polar orthorhombic (Pca21) ZrO2 with N on 3.12% of the anion sites and H on 3.12% of the anion sites, stress-free, Zr32O60N2H2 cell, lowest unconstrained path found for polarization reversal in 32 formula units by r2SCAN+rVV10 -> V‡ per cation site 33.92 Å3, calculated band gap (at the transition state) 4.0 eV
Mg-Ti co-doped wurtzite GaN with 8.33% Mg and 8.33% Ti on the cation sites, (0001) thin film, -2% epitaxial strain, one Ga40Mg4Ti4N48 SQS supercell, lowest unconstrained path found for ferroelectric switching of 48 f.u. by r2SCAN+rVV10 -> V‡ per cation site 22.83 Å3, c/a (TS) 1.703, calculated band gap (at the transition state) 2.2 eV
zinc blende GaN co-doped with 12.5% Sr and 12.5% Hf on the cation sites, stress-free, Ga36Sr6Hf6N48 SQS supercell, one configuration by r2SCAN+rVV10 -> V/N_cation 25.46 Å3
antipolar Pbca HfO2 co-doped with 6.25% Y on the cation sublattice and 3.12% H on the anion sublattice, stress-free, Hf30Y2O62H2 SQS supercell, one configuration by r2SCAN+rVV10 -> V/N_cation 33.16 Å3
wurtzite GaN doped with 8.33% Cr on the cation sites, zero stress, single Ga44Cr4N48 SQS, homogeneous polarization switching via the nonpolar h-BN-like phase by r2SCAN+rVV10 -> V‡ per cation site 22.10 Å3, c/a (TS) 1.390, calculated band gap (at the transition state) 1.0 eV
wurtzite GaN doped with 25% Nd on the cation sites, cell relaxed to zero stress, single Ga36Nd12N48 SQS, lowest-energy polarization inversion path found with no imposed uniformity, 48 f.u. by r2SCAN+rVV10 (remark: the saddle is unconfirmed; 4f levels left out) -> V‡ per cation site 26.84 Å3, c/a (TS) 1.625, calculated band gap (at the transition state) 1.7 eV
B1-phase AlN with Ga occupying 16.7% and Y occupying 16.7% of cation sites, stress-free, Al32Ga8Y8N48 SQS supercell, one configuration by r2SCAN+rVV10 -> V/N_cation 19.21 Å3
ZrO2:N,Cl in the polar Pca21 orthorhombic phase, 1.56% N and 1.56% Cl anion-site substitution, Zr32O62NCl cell at zero stress, coherent polarization reversal in which polar layers become spacers and vice versa by r2SCAN+rVV10 (remark: the band's highest image may be no saddle; another path to the same state is lower) -> V‡ per cation site 36.77 Å3, calculated band gap (at the transition state) 4.4 eV